DFT results

| crystal | symmetry | system | functional | remark | lattice thermal conductivity (LTC) with 1 × 10^21 defects/cm^3 at T = 300 K [W/(m K)] |
|---|---|---|---|---|---|
| 4H-SiC | #186 | gallium substituting for carbon, 4H polytype, hexagonal (h) C site, charge +1, 2 unpaired electrons, no free-carrier scattering, averaged over directions | HSE06 (partly with r²SCAN force constants) + T-matrix and Boltzmann transport | the same calculation in r2SCAN missed its lab check on dopants that give free carriers; the defect's scattering is probably a little low; leaves out scattering by the defect's spin or reorientation; rough, as it's largely extrapolated to long waves; from a small supercell, whose images affect the defect strongly | 51.6 |